{"formula": "Cu5GaGe", "sg": "Cmcm", "xc": "r2SCAN", "DOS at EF [per eV per atom]": 0.28}
{"formula": "Co1 Ga3 Ge1 Y1", "sg": "I4mm", "xc": "r2SCAN", "DOS at EF [per eV per atom]": 0.25}
{"formula": "Ag1 Ga3 Sr1", "sg": "I4mm", "xc": "r2SCAN", "DOS at EF [per eV per atom]": 0.33}
{"formula": "SrZrRh", "sg": "P4/nmm", "xc": "r2SCAN", "DOS at EF [per eV per atom]": 1.07}
{"formula": "Ba2MnAu3Sb4", "sg": "P-4m2", "xc": "r2SCAN+rVV10", "DOS at EF [per eV per atom]": 0.14}
{"formula": "Fe4 Ni8 Y1", "sg": "I4/mmm", "xc": "r2SCAN", "DOS at EF [per eV per atom]": 0.96}
{"formula": "As1 Mg2 Pt8", "sg": "P4/mmm", "xc": "r2SCAN", "DOS at EF [per eV per atom]": 0.74}
{"formula": "Rh1 Si2 Y1 Zn1", "sg": "I-4m2", "xc": "r2SCAN", "DOS at EF [per eV per atom]": 0.35}
{"formula": "MgMn2Ga2", "sg": "P4/mbm", "xc": "r2SCAN", "DOS at EF [per eV per atom]": 0.22}
{"formula": "orthorhombic MnP", "sg": "Pnma", "xc": "r2SCAN", "DOS at EF [per eV per atom]": 0.47}
{"formula": "Au2 Ca8 Cu1", "sg": "Cm", "xc": "r2SCAN", "DOS at EF [per eV per atom]": 0.80}
{"formula": "Ba1 Cu2 Sb2", "sg": "I4/mmm", "xc": "r2SCAN", "DOS at EF [per eV per atom]": 0.35}
{"formula": "Ca5 Ga1", "sg": "P4/mmm", "xc": "r2SCAN", "DOS at EF [per eV per atom]": 0.84}
{"formula": "Au1 Ba2 N1 Pt1", "sg": "P4/mmm", "xc": "r2SCAN+rVV10", "DOS at EF [per eV per atom]": 0.39}
{"formula": "Pd4Cu3Bi", "sg": "P4/mmm", "xc": "r2SCAN", "DOS at EF [per eV per atom]": 0.34}
{"formula": "Co1 La2 Sb1 Zn1", "sg": "P4/mmm", "xc": "r2SCAN+rVV10", "DOS at EF [per eV per atom]": 0.32}
{"formula": "Mg1 Sc1", "sg": "Pmmn", "xc": "r2SCAN", "DOS at EF [per eV per atom]": 0.99}
{"formula": "Cu1 Ni2 Rh1 Sc4", "sg": "R-3m", "xc": "r2SCAN", "DOS at EF [per eV per atom]": 0.57}
{"formula": "N1 O2 Re1 Sr1", "sg": "Pmma", "xc": "r2SCAN", "DOS at EF [per eV per atom]": 0.24}
{"formula": "VIrPt2", "sg": "P4/mmm", "xc": "r2SCAN", "DOS at EF [per eV per atom]": 0.93}
{"formula": "Y3Pt2Si4", "sg": "C2/m", "xc": "r2SCAN", "DOS at EF [per eV per atom]": 0.40}
{"formula": "Ga4 Pd4 Sr3", "sg": "I-43m", "xc": "r2SCAN", "DOS at EF [per eV per atom]": 0.25}
{"formula": "Pt1 Sn2 Sr1", "sg": "Cmcm", "xc": "r2SCAN", "DOS at EF [per eV per atom]": 0.40}
{"formula": "ordered Hf0.5Ti0.5Si2", "sg": "Amm2", "xc": "r2SCAN", "DOS at EF [per eV per atom]": 0.19}